Compound, Space group, System, Theory, Remark, Result
W4TaZr, "P63mc, hexagonal", -, rMS-RPBEl, doubtful: it includes the strain energy of another functional's geometry, formation enthalpy -0.02 eV per atom
plutonium monosilicide (PuSi), "Pnma, orthorhombic", "(001) slab, film thickness 5.6 Å", DFT-PBEsol, -, calculated E_gap 0.00 eV
In3Hf5, "P4/mmm, tetragonal", "(110) slab, film thickness 6.5 Å", r²SCAN+D3(BJ), -, work function 3.98 eV
Al2SrAs2, "P63/mmc, hexagonal", "neutral aluminum vacancy (V_Al), supercell size: 40 atoms", DFT (LDA), -, calculated highest occupied to lowest unoccupied eigenvalue gap 0.000 eV